According to r²SCAN, without spin-orbit coupling, over all directions, LaRbSiS4 (Pnma) has a me* of 2.11 mₑ. According to HSE06 with spin-orbit coupling where it matters, over all directions, WSnO4 (Pnna) has a me* of 1.39 mₑ. According to r²SCAN, without spin-orbit coupling, over all directions, wurtzite-stannite Cu2CdGeS4 (Pmn21) has a me* of 0.17 mₑ. At the HSE06 with spin-orbit coupling where it matters, over all directions level, AlBi3O6 (Cmc21) shows a me* of 1.30 mₑ. According to r²SCAN, without spin-orbit coupling, over all directions, WZr3N6 (Ia-3) has a me* of 0.77 mₑ. At the HSE06 with spin-orbit coupling where it matters, over all directions level, orthorhombic perovskite InYO3 shows a me* of 0.39 mₑ. At the r²SCAN, without spin-orbit coupling, over all directions level, BaSb2O6 (P-31m) shows a me* of 0.45 mₑ. According to r²SCAN+rVV10, without spin-orbit coupling, over all directions, SnAg2Te2Se (Cmc21) has a me* of 0.07 mₑ. According to r²SCAN, over all directions, BiSe2 (C2/m) has a me* of 0.30 mₑ. At the DFT (r2SCAN) level, Ga2MgSiN4 (I-42m) shows a me* of 0.29 mₑ. According to HSE06 with spin-orbit coupling where it matters, over all directions, MgAlBO4 (Pnma) has a me* of 0.47 mₑ. At the r²SCAN+rVV10 level, WSr3O6 (R-3) shows a me* of 1.56 mₑ. At the r²SCAN, without spin-orbit coupling, over all directions level, low-temperature Cu7PS6 shows a me* of 0.66 mₑ. At the r²SCAN, over all directions level, HfGeTe4 (Cmc21) shows a me* of 0.40 mₑ. According to r²SCAN+rVV10, Aurivillius-phase SrBi2Ta2O9 (Cmc21) has a me* of 0.55 mₑ. At the r²SCAN, without spin-orbit coupling, over all directions level, Al2SrS4 (Cccm) shows a me* of 0.70 mₑ. According to r²SCAN, without spin-orbit coupling, over all directions, chalcopyrite BeGeP2 has a me* of 0.40 mₑ. At the r²SCAN+rVV10, without spin-orbit coupling, over all directions level, MgCdZn2S4 (I-4) shows a me* of 0.22 mₑ. According to HSE06 with spin-orbit coupling where it matters, over all directions, HgBe7Si8As4P12 (P1) (carriers: electrons) has a me* of 0.44 mₑ. According to DFT (r2SCAN), Mg2AlAsN4 (Pmn21) has a me* of 0.31 mₑ. At the r²SCAN+rVV10 level, AgLiSiF6 (P-31c) shows a me* of 0.65 mₑ. According to HSE06 with spin-orbit coupling where it matters, over all directions, LaSb3O9 (Cmcm) has a me* of 0.37 mₑ. At the r²SCAN+rVV10 level, HgAs2O6 (P-31m) shows a me* of 0.23 mₑ. At the HSE06 with spin-orbit coupling where it matters, over all directions level, NaTa3O8 (Ibam) (carriers: electrons) shows a me* of 1.17 mₑ.